Computed values

Compound & Symmetry & Theory & net spin moment [μB/atom] \\
\hline
Ca3Pt3CuAs4 & Pmmm & r2SCAN meta-GGA & 0.00 \\
Hf2IrGe & Amm2 & DFT (PBE) & 0.00 \\
rhombohedral SrBi$_2$Te$_2$S$_2$ & R-3m & r²SCAN+rVV10 & 0.00 \\
Re4B5 & P63/mmc & r2SCAN meta-GGA & 0.00 \\